Compound	Symmetry	Case	Theory	Remark	Highest phonon wavenumber at q = 0 (without LO–TO splitting) [cm⁻¹]	experimental value
In2NaI3	Immm, orthorhombic	biaxial ε_∥ = -4.5%, (010) plane	LDA	without LO-TO splitting	191	-
GdLuO4	Cm, monoclinic	-	SevenNet-0 (machine-learned potential)	without LO-TO splitting	665	-
SrZrO3	Pnma	+2% biaxial strain in the (001) plane, other dimensions held	r²SCAN	without LO-TO splitting	751	-
LaPdSiN	P4/nmm	-	GGA-PBEsol	without LO-TO splitting	788	-
Al3Ag4	Immm, orthorhombic	biaxial ε_∥ = -2%, (001) plane	r²SCAN	without LO-TO splitting	295	-
Ba2CuZn	R3m	-	PET-OMat-S (machine-learned potential)	without LO-TO splitting	132	-
ZrAl2	P6/mmm	-4.5% uniaxial strain along [1-100]	HSE	without LO-TO splitting	457	-
Ba3Sb2O8	R-3m, rhombohedral	with the lattice vectors of Ba3As2O8	r²SCAN+D3(BJ)	without LO-TO splitting	827	-
KBC	P63/mmc	-	GGA-PBEsol	without LO-TO splitting	925	-
Ag2MgBa	R-3m, rhombohedral	-	HSE	without LO-TO splitting	219	-
Mg5Cd2Te7	R3m, rhombohedral	-	r²SCAN	without LO-TO splitting	282	-
NiCaC	P4_2/mmc, tetragonal	-	GGA-PBEsol	without LO-TO splitting	854	-
TlAgI2	I4/mcm, tetragonal	under an applied pressure of 1 GPa	GGA-PBEsol	without LO-TO splitting	142	-
Ni2SrSi2	I4/mmm, tetragonal	biaxial ε_∥ = -2.4%, (001) plane	MACE-MPA-0 (machine-learned potential)	without LO-TO splitting	298	-
Cd8S6SeTe	R3m, rhombohedral	uniaxial [0001] strain of +1%	Stillinger-Weber (force field)	without LO-TO splitting	373	-
Pt3TaMg2	P4/mmm, tetragonal	-	HSE	without LO-TO splitting	295	-
Mo2N (dimolybdenum nitride)	R-3m, rhombohedral	under an applied pressure of 8 GPa	vdW-DF3-opt1	without LO-TO splitting	651	-
PtTiSi	F-43m, cubic	-	GGA-PBEsol	without LO-TO splitting	295	-
Sc2LuS3	P-3m1, trigonal	-	PET-OMat-S (machine-learned potential)	without LO-TO splitting	298	-
GaNiLa	P4/nmm, tetragonal	-	GGA-PBEsol	without LO-TO splitting	227	-
RuNdSi3	I4mm, tetragonal	-	GGA-PBEsol	without LO-TO splitting	410	-
RhZr3	Pm-3n, cubic	-	GGA-PBEsol	without LO-TO splitting	250	-
Cu2BaAs2	P4/nmm, tetragonal	+3.6% shear, axes [001] and [100]	PET-OMAD-S (machine-learned potential)	without LO-TO splitting	193	-
NaLaHfO4	P4/nmm	on the lattice of NaLaTiO4	r²SCAN	without LO-TO splitting	884	-
Nb3Hf4	I4/mmm, tetragonal	-	GGA-PBEsol	without LO-TO splitting	173	-
15R-silicon carbide	-	biaxial ε_∥ = +0.8%, (11-20) plane	non-SCC DFTB (tight binding)	without LO-TO splitting	752	unstrained SiC (15R, R3m): highest zone-centre phonon = 965 cm⁻¹ (Raman)
ZnHg2Te3	Imm2, orthorhombic	-	Stillinger-Weber (force field)	without LO-TO splitting	259	-
SbNS2F6	C2/m	at 1 GPa	PET-OMat-S+D3(BJ) (machine-learned potential)	without LO-TO splitting	1513	-
SnSr6GeNF	F-43m, cubic	-	SG4	without LO-TO splitting	391	-
Mg4KAs3	P4/mmm, tetragonal	-	GGA-PBEsol	without LO-TO splitting	310	-
SrAl4O7 (strontium dialuminate)	C2/c, monoclinic	uniaxial [010] strain of -2%	r²SCAN	without LO-TO splitting	977	-
In4PSb3	R3m, rhombohedral	-	PET-OMAD-S (machine-learned potential)	without LO-TO splitting	294	-